{"compound": "Ni3InAl2", "system": "(110)-cut slab, about 8 Å thick (on the ordered crystal's own axes), with Mg for the outermost Al", "method": "DFT-HSE06", "DOS near E_F (about ±0.2 eV) [states/eV per atom]": 0.327}
{"compound": "Cu2SiSSe2", "space_group": "Cmc21", "system": "Al substituting for Si, 1 in 6", "method": "DFT-r2SCAN", "calculated widest band gap in the vicinity of the Fermi level [eV]": 1.097, "calculated gap between the highest occupied and lowest unoccupied levels [eV]": 0.000}
{"compound": "AlB2-type thorium disilicide(10-11) surface", "system": "10.7 Å film", "method": "HISS", "WF [eV]": 3.81}
{"compound": "SrMg2As2(10-11) surface", "space_group": "P-3m1", "system": "16.9 Å film", "method": "DFT (LDA)", "E_vac − E_VBM [eV]": 4.03}
{"compound": "Fe3Ge", "space_group": "Pm-3m", "system": "Cr substituting for Fe, 1 in 24", "method": "DFT-r2SCAN", "lattice parameter along the a axis [Å]": 3.659, "mean distance between the dopant and its 12 nearest neighbours [Å]": 2.592, "relative variation of the volume per atom [%]": -0.605}
{"compound": "NbSn", "space_group": "Cmcm", "system": "(001) surface, 4.4 Å film", "method": "r2SCAN+D3(BJ)", "γ_surf [J m-2]": 1.92}
{"compound": "SmBi2O4Cl", "space_group": "P4/mmm", "method": "DFT-HSE06", "max. atomic spin moment m_s [μB]": 4.971}
{"compound": "V6WGe", "space_group": "Amm2", "method": "DFT-r2SCAN", "lattice parameter along the a axis [Å]": 4.256, "cell parameter along the b axis [Å]": 6.013, "lattice parameter c [Å]": 8.510}
{"compound": "Sc4PdAu2Ga", "space_group": "R-3m", "system": "neutral antisite Sc on the Pd sublattice, 32-atom cell, from the pure elements", "method": "MS0", "remark": "doubtful: it includes the strain energy of another functional's geometry", "defect formation energy [eV]": 2.78}
{"compound": "Na2AcSbTe4", "space_group": "P2/m", "system": "P substituting for Te (next to 2 Ac, 3 Na and 1 Sb), 1 in 16", "method": "DFT-r2SCAN", "energy of substitution [eV]": 1.86}
{"compound": "Ba3Dy2O5Cl2", "space_group": "Fmmm", "method": "DFT-HSE06", "max. atomic spin moment m_s [μB]": 4.892}
{"compound": "beta1-potassium hexafluorouranate(IV)", "method": "HISS", "calculated gap between the highest occupied and lowest unoccupied levels [eV]": 5.288, "max. atomic spin moment m_s [μB]": 1.710}
{"compound": "MgGa12", "space_group": "Im-3", "method": "DFT-PBEsol", "DOS near E_F (about ±0.4 eV) [states/eV per atom]": 0.391}
{"compound": "rhombohedral perovskite lanthanum gallium oxide", "system": "Sr atom occupying a La lattice site, 1 in 8", "method": "DFT-HSE06", "remark": "doubtful", "total spin moment m_s of the cell [μB]": 1}
{"compound": "VRuGa", "space_group": "I4mm", "method": "HSE12", "DOS near E_F (about ±0.4 eV) [states/eV per atom]": 0.297}
{"compound": "Ti8Si4CdSb11", "space_group": "Imm2", "method": "TM", "DOS near E_F (about ±0.4 eV) [states/eV per atom]": 0.470}
{"compound": "ordered Ir3Te1.5S0.5", "space_group": "R3", "method": "DFT-PBEsol", "heat of formation [eV atom⁻¹]": 0.24}
{"compound": "In5AlAs2Sb4", "space_group": "Pm", "system": "Sn atom occupying an In lattice site (site 1 of 5), 1 in 10", "method": "DFT-r2SCAN", "lattice parameter along the a axis [Å]": 7.803, "cell parameter along the b axis [Å]": 4.513, "lattice parameter c [Å]": 11.00, "mean distance between the dopant and its 4 nearest neighbours [Å]": 2.828, "relative variation of the volume per atom [%]": 1.287}
{"compound": "Zr2N2Te", "space_group": "P63/mmc", "system": "(11-20) surface, 3.7 Å film", "method": "DFT (LDA)", "electron affinity χ [eV]": 4.77}
{"compound": "Hg2TeO4", "space_group": "P2/c", "method": "MACE-MPA-0+D3(BJ) (machine-learned potential)", "Voigt–Reuss–Hill shear modulus [GPa]": 7.85, "aggregate Young's modulus Y (VRH) [GPa]": 21.49, "highest Γ-point phonon frequency of the simulation cell [1/cm]": 770.2, "isotropic Poisson ratio (VRH)": 0.370}
{"compound": "TeSe2", "system": "two-dimensional crystal", "method": "SCAN+rVV10", "electron affinity χ [eV]": 5.25}
{"compound": "Sr2Pt3Zn6", "space_group": "P-62m", "system": "(10-10) surface, 20.0 Å film", "method": "SG4", "remark": "doubtful: it includes the strain energy of another functional's geometry", "γ_surf [J m-2]": 0.96}
{"compound": "YCo4Sn2Ge4", "space_group": "I-42m", "method": "PET-OMat-S (machine-learned potential)", "cell volume per atom [Å³ per atom]": 16.7}
{"compound": "MgSc2In", "space_group": "Fm-3m", "system": "neutral Mg vacancy, 32-atom cell, from the pure elements", "method": "DFT-PBEsol", "defect formation energy [eV]": 0.98}
{"compound": "beta-tungsten silicide", "system": "Cr atom occupying a W lattice site, 1 in 9", "method": "DFT-HSE06", "calculated widest band gap in the vicinity of the Fermi level [eV]": 0.458, "calculated gap between the highest occupied and lowest unoccupied levels [eV]": 0.458, "experiment": "WSi2 (hexagonal, P6222): band gap 0.4 eV (film, thermal gap from intrinsic region above 800 K, metastable phase, sheet resistivity vs temperature)"}
{"compound": "Sn2Ge3STe4", "space_group": "Cm", "method": "HISS", "calculated widest band gap in the vicinity of the Fermi level [eV]": 0.903, "calculated gap between the highest occupied and lowest unoccupied levels [eV]": 0.903}
{"compound": "perovskite LuGaO3", "space_group": "Pnma", "system": "(100) surface, 5.5 Å film", "method": "DFT-r2SCAN", "electron affinity χ [eV]": 3.06}
{"compound": "SnAs", "system": "(10-10) film, about 10 Å thick, with Sb for the outermost As", "method": "DFT-HSE06", "DOS near E_F (about ±0.2 eV) [states/eV per atom]": 0.363}
{"compound": "TaNbGa", "space_group": "Fmm2", "method": "N12", "cell volume per atom [Å³ per atom]": 16.8}
{"compound": "perovskite strontium ferrate(IV)", "system": "B atom occupying an O lattice site, 1 in 24", "method": "r2SCAN+rVV10", "remark": "doubtful: it includes the strain energy of another functional's geometry", "energy of substitution [eV]": -0.10}
{"compound": "GaGe2Sb", "space_group": "I-42d", "method": "DFT-r2SCAN", "DOS near E_F (about ±0.2 eV) [states/eV per atom]": 0.010}
{"compound": "Ca5Bi3O12", "space_group": "P-62m", "system": "neutral Bi vacancy, 40-atom cell, from the pure elements", "method": "mBEEF", "remark": "doubtful: it includes the strain energy of another functional's geometry", "defect formation energy [eV]": 6.43}